{"compound": "low-density non-crystalline InGaZnO4 (mass density 4.75 g/cm³)", "system": "In atom (neighbours O at 2.03, 2.08, 2.10 and 2.44 Å; H at 1.78 Å; nearest metal Zn at 2.90 Å; 1.78 Å from the defect) at an O vacancy holding one H (charge +1; as H on metal; the missing O was bonded to 1 In, 1 Ga and 1 Zn; nearest metals Zn at 1.8 Å, Ga at 2.2 Å, In at 2.2 Å, Ga at 3.2 Å and Zn at 3.7 Å)", "method": "HSE06 on r²SCAN geometries", "remark": "such values missed their lab check, which had only other elements; a learned potential made the glass", "¹¹⁵In nuclear quadrupole coupling constant (C_Q) [MHz]": -245, "asymmetry parameter η of the electric field gradient tensor": 0.52}
{"compound": "amorphous oxide with a metal composition of In:Ga:Zn = 2:1:3", "system": "In atom (with a share of the trapped electrons; neighbours O at 2.09, 2.14, 2.26 and 2.62 Å; nearest metal Ga at 2.63 Å; 2.09 Å from the defect) at an O vacancy holding one H (charge -1; as H on metal; the missing O was bonded to 2 In, 1 Ga and 1 Zn; nearest metals In at 2.1 Å, Zn at 2.1 Å, Ga at 2.1 Å, In at 2.2 Å and Zn at 3.3 Å)", "method": "DFT-r2SCAN", "remark": "such values missed their lab check, which had only other elements; a learned potential made the glass; metals trap two of the electrons, and in HSE06 such forms are almost never as stable as charge +1; includes a lasting rearrangement of the glass; the sign means little, as η is near 1", "¹¹⁵In nuclear quadrupole coupling constant (C_Q) [MHz]": -318, "asymmetry parameter η of the electric field gradient tensor": 0.95}
{"compound": "a-InGaO (In:Ga = 3:1)", "system": "In atom (bonded to 6 O; 3.04 Å from the defect) at an O vacancy holding two H (charge +2; as one H on metal and a hydroxyl; the missing O was bonded to 1 In and 2 Ga; nearest metals Ga at 1.7 Å, Ga at 2.2 Å, In at 2.4 Å, In at 3.2 Å and Ga at 3.4 Å)", "method": "LAK on r²SCAN geometries", "remark": "such values missed their lab check, which had only other elements; a learned potential made the glass; includes a lasting rearrangement of the glass", "¹¹⁵In nuclear quadrupole coupling constant (C_Q) [MHz]": -209}
{"compound": "amorphous oxide with a metal composition of In:Ga:Zn = 2:2:1", "system": "In atom (bonded to 6 O at 2.12 to 2.63 Å), quenched structure 4, no defects", "method": "HSE06 on r²SCAN geometries", "remark": "such values missed their lab check, which had only other elements; a learned potential made the glass", "¹¹⁵In nuclear quadrupole coupling constant (C_Q) [MHz]": 303}
{"compound": "amorphous oxide with a metal composition of In:Ga:Zn = 4:1:1", "system": "In atom (bonded to 5 O; to 6 O without the defect; 3.71 Å from the defect) at an O vacancy (charge +2; the missing O was bonded to 2 In and 2 Zn; nearest metals In at 2.0 Å, Zn at 2.4 Å, In at 2.7 Å, Zn at 2.8 Å and In at 3.4 Å)", "method": "LAK on r²SCAN geometries", "remark": "such values missed their lab check, which had only other elements; a learned potential made the glass; includes a lasting rearrangement of the glass; the sign means little, as η is near 1", "¹¹⁵In nuclear quadrupole coupling constant (C_Q) [MHz]": -100}
{"compound": "amorphous In-Ga-Zn oxide (In:Ga:Zn = 4:2:3)", "system": "In atom (bonded to 5 O at 2.09 to 2.19 Å), defect-free, quenched sample 3", "method": "r²SCAN with semicore states", "remark": "such values missed their lab check, which had only other elements; a learned potential made the glass", "¹¹⁵In nuclear quadrupole coupling constant (C_Q) [MHz]": 143}
{"compound": "amorphous oxide with a metal composition of In:Ga:Zn = 2:1:1", "system": "In atom (with a share of the trapped electrons; neighbours O at 2.16, 2.16, 2.24 and 2.48 Å; nearest metal In at 2.73 Å; 2.77 Å from the defect) at interstitial H (charge -1; as a hydroxyl; nearest metals In at 2.7 Å, In at 2.8 Å, In at 2.9 Å, Ga at 2.9 Å and Ga at 2.9 Å)", "method": "LAK on r²SCAN geometries", "remark": "such values missed their lab check, which had only other elements; a learned potential made the glass; metals trap two of the electrons, and in HSE06 such forms are almost never as stable as charge +1; includes a lasting rearrangement of the glass", "¹¹⁵In nuclear quadrupole coupling constant (C_Q) [MHz]": 519, "asymmetry parameter η of the electric field gradient tensor": 0.41}
{"compound": "amorphous In-Ga-Zn oxide (In:Ga:Zn = 3:1:1)", "system": "In atom (bonded to 5 O at 2.06 to 2.38 Å), defect-free, quenched sample 4", "method": "LAK on r²SCAN geometries", "remark": "such values missed their lab check, which had only other elements; a learned potential made the glass", "¹¹⁵In nuclear quadrupole coupling constant (C_Q) [MHz]": 156}
{"compound": "a-InZnO (In:Zn = 1:1)", "system": "In atom (bonded to 4 O; to 6 O without the defect; 2.56 Å from the defect) at an O vacancy (charge +2; the missing O was bonded to 3 In and 1 Zn; nearest metals In at 2.1 Å, Zn at 2.5 Å, In at 2.6 Å, In at 2.6 Å and In at 3.5 Å)", "method": "DFT-r2SCAN", "remark": "such values missed their lab check, which had only other elements; a learned potential made the glass; includes a lasting rearrangement of the glass", "¹¹⁵In nuclear quadrupole coupling constant (C_Q) [MHz]": -280, "asymmetry parameter η of the electric field gradient tensor": 0.19}
{"compound": "amorphous oxide with a metal composition of In:Ga:Zn = 10:1:1", "system": "In atom (bonded to 5 O at 2.08 to 2.23 Å) (the lower in coupling of 2 such), quenched structure 4, no defects", "method": "HSE06 on r²SCAN geometries", "remark": "such values missed their lab check, which had only other elements; a learned potential made the glass", "¹¹⁵In nuclear quadrupole coupling constant (C_Q) [MHz]": -193}
{"compound": "amorphous oxide with a metal composition of In:Ga:Zn = 1:1:4", "system": "In atom (bonded to 5 O; 3.99 Å from the defect) at an O vacancy (charge 0; the missing O was bonded to 4 Zn; nearest metals Zn at 1.7 Å, Zn at 1.9 Å, Zn at 1.9 Å, Zn at 3.0 Å and In at 3.4 Å)", "method": "DFT-r2SCAN", "remark": "such values missed their lab check, which had only other elements; a learned potential made the glass", "¹¹⁵In nuclear quadrupole coupling constant (C_Q) [MHz]": -182, "asymmetry parameter η of the electric field gradient tensor": 0.88}